Calculated properties

## tetragonal germanium dioxide, osmium-for-germanium substitution, charge +1, spin 3/2, about D2h symmetry, nucleus: Ge with 6 O at 1.87 to 1.95 Å, 3.48 Å from the atom with the most spin, mean of 4 alike
r2SCAN on HSE06 geometries results
remark: the ground state is unsure
quadrupole coupling eQVzz/h of ⁷³Ge: 18.1 MHz
net spin on the atom (in its Voronoi cell): 0.004 electrons